Calculated properties

PtPdSe$_{4}$(010) (P2$_{1}$/c), 5.9 Å thick by GGA-PBEsol => mean distance to the nearest neighbour 2.377 Å, distance between the film's outermost nuclei 4.667 Å, shortest distance between two atoms 2.373 Å
hcp Co (P63/mmc), (0001) surface, 14.1 Å film by GGA-PBE => mean distance to the nearest neighbour 2.444 Å, distance between the film's outermost nuclei 12.00 Å, shortest distance between two atoms 2.425 Å
FeB-type TiSi(100) (Pnma), 6.4 Å thick by DFT-LDA => mean distance to the nearest neighbour 2.413 Å, distance between the film's outermost nuclei 4.768 Å, shortest distance between two atoms 2.352 Å
VW$_{2}$CN$_{2}$(010) (Amm2), 7.1 Å thick by GGA-PBEsol => mean distance to the nearest neighbour 2.066 Å, distance between the film's outermost nuclei 5.568 Å, shortest distance between two atoms 1.962 Å